Computed values

Compound  Symmetry  System  Functional  Result
GdO2  C2/m  -  DFT-PBEsol  Voigt–Reuss–Hill shear modulus 56.22 GPa; Young's modulus (Voigt–Reuss–Hill average) 149.8 GPa; largest local magnetic moment (spin contribution) 6.849 μ_B; Voigt-Reuss-Hill Poisson ratio ν_VRH 0.332; vL (polycrystal) 5.303 km/s; transverse acoustic velocity vT in polycrystalline form 2.657 km/s
Sc₄ZrN₅ (scandium zirconium nitride)  I4/m, #87  on the lattice of Y4ZrN5  PET-OMAD-S (machine-learned potential)  Voigt–Reuss–Hill shear modulus 95.25 GPa; Young's modulus (Voigt–Reuss–Hill average) 220.3 GPa; c11 204.2 GPa; c12 38.80 GPa; c13 73.53 GPa; c33 182.0 GPa
ordered PdNiSn₀.₅Ge₀.₅  C2/m, #12  -  SevenNet-0 (machine-learned potential)  Voigt–Reuss–Hill shear modulus 30.35 GPa; Young's modulus (Voigt–Reuss–Hill average) 85.30 GPa; Voigt-Reuss-Hill Poisson ratio ν_VRH 0.405; vL (polycrystal) 4.442 km/s; transverse acoustic velocity vT in polycrystalline form 1.775 km/s; Debye temperature (elastic) 242.8 K
intermetallic RhAgCu₂  Pmm2, #25  -  SevenNet-0 (machine-learned potential)  Voigt–Reuss–Hill shear modulus 32.34 GPa; Young's modulus (Voigt–Reuss–Hill average) 90.15 GPa; Voigt-Reuss-Hill Poisson ratio ν_VRH 0.394; vL (polycrystal) 4.322 km/s; transverse acoustic velocity vT in polycrystalline form 1.808 km/s; Debye temperature (elastic) 251.6 K
LaFAt₂  R3m, #160  -  PET-MAD-S 1.6+D3(BJ) (machine-learned potential)  Voigt–Reuss–Hill shear modulus 14.52 GPa; Young's modulus (Voigt–Reuss–Hill average) 36.86 GPa; c11 67.64 GPa; c12 31.21 GPa; c13 6.85 GPa; c33 36.27 GPa
V2Si  I4/mcm  -  MACE-MPA-0 (machine-learned potential)  Voigt–Reuss–Hill shear modulus 79.15 GPa; Young's modulus (Voigt–Reuss–Hill average) 206.9 GPa; c11 265.1 GPa; c12 169.1 GPa; c13 124.7 GPa; c33 252.1 GPa
ordered PbS₀.₂Se₀.₄Te₀.₄  R3m, #160  -  MACE-MPA-0 (machine-learned potential)  Voigt–Reuss–Hill shear modulus 21.43 GPa; Young's modulus (Voigt–Reuss–Hill average) 54.95 GPa; highest zone-center phonon frequency of the computed cell 210.9 cm^-1; E − E(R3̄m order, 29% unlike pairs) -0.839 meV/atom; Voigt-Reuss-Hill Poisson ratio ν_VRH 0.282; vL (polycrystal) 3.012 km/s
MoCo₂NiSi₅ (molybdenum cobalt nickel silicide)  Cm, #8  -  MACE-MPA-0 (machine-learned potential)  Voigt–Reuss–Hill shear modulus 66.50 GPa; Young's modulus (Voigt–Reuss–Hill average) 177.3 GPa; Voigt-Reuss-Hill Poisson ratio ν_VRH 0.333; vL (polycrystal) 6.905 km/s; transverse acoustic velocity vT in polycrystalline form 3.454 km/s; Debye temperature (elastic) 482.5 K